Simulation summary

Calculations on [TiF(H₂O)₅]3+ in water (octahedral, S = 0) with ωB97M-V/SMD//B3LYP-D4 with no outer waters yield a HOMO energy of -13.833 eV, a LUMO energy (may be a diffuse state) of -2.535 eV, a continuum solvation energy of -2046.1 kJ/mol and a dipole moment (about the center of mass) of 10.88 D. Calculations on [Cd(NH₂OH)(H₂O)₅]²⁺(aq) (octahedral, singlet, ligand bound by 1 amine N, protonated at O on N; ligand, in any protonation state: hydroxylamine) with ωB97M-V/SMD//B3LYP-D4 with no outer waters yield a HOMO energy of -11.158 eV, a LUMO energy (may be a diffuse state) of 0.289 eV, a continuum solvation energy of -868.5 kJ/mol and a dipole moment (about the center of mass) of 3.84 D.